{"compound": "electron-impact dissociative attachment of SiF3(NiPr2) gas forming SiF2(NiPr2) and F⁻", "method": "B2GP-PLYP-D3(BJ)//ωB97X-D3(BJ)", "remark": "not checked against measurements", "thermochemical threshold at 0 K [eV]": 3.59}